With r²SCAN, we obtain for CuCo$_2$NbTi (Ama2) a formation energy of -0.1 eV/atom.
Calculations on W$_2$SrBaO$_8$ (I$\bar{4}$) with GAM yield a formation energy of -2.4 eV/atom.
With r²SCAN, we obtain for ZnInCaSi$_2$ (I$\bar{4}$m2) a formation energy of -0.1 eV/atom.
With rev-vdW-DF2, we obtain for Ta2GeSeTe (P3m1) a formation energy of -0.3 eV/atom.